DFT-PBEsol run on ordered Hf₀.₅Ti₀.₅WSi₂ (space group Pm, no. 6), Al substitutional on Si (site 1 of 4), 1 in 16 finished: substitution energy E_sub = 0.81 eV